Crystal  Space group  System  Method  Remark  Result
Ca2AuCu  P4/mmm  Zn substituting for Cu, 1 in 8  r2SCAN+SOC  -  near-Fermi-level density of states (DOS, window half-width ≈ 0.4 eV) 0.594 states/eV per atom
SrIrZnGa  R3m  -  GAM  -  near-Fermi-level density of states (DOS, window half-width ≈ 0.4 eV) 0.521 states/eV per atom
Nb3Te4  P63/m  -  r²SCAN  -  near-Fermi-level density of states (DOS, window half-width ≈ 0.4 eV) 0.416 states/eV per atom
Fe4Co2PdNi  P4mm  ruthenium-on-cobalt substitution (Ru_Co) (13-fold site), dopant: Ru, 25%  GGA-PBEsol  doubtful  near-Fermi-level density of states (DOS, window half-width ≈ 0.4 eV) 1.161 states/eV per atom; spin polarization near the Fermi level -12.54 %; total spin moment per cell 22.91 Bohr magnetons
Ti2MoAu  P4/mmm  neutral titanium-on-molybdenum antisite defect (Ti_Mo), simulation box of 32 atoms  GGA-PBEsol  -  near-Fermi-level density of states (DOS, window half-width ≈ 0.4 eV) 0.918 states/eV per atom
Y4ScSe7  Cm  -  HSE12s  -  near-Fermi-level density of states (DOS, window half-width ≈ 0.4 eV) 0.154 states/eV per atom
MoSiGe  I4mm  -  WC  -  near-Fermi-level density of states (DOS, window half-width ≈ 0.4 eV) 0.178 states/eV per atom
β1-Cu3Al  -  germanium-on-aluminum substitution (Ge_Al), sublattice concentration 1/8  HSE  -  near-Fermi-level density of states (DOS, window half-width ≈ 0.4 eV) 0.230 states/eV per atom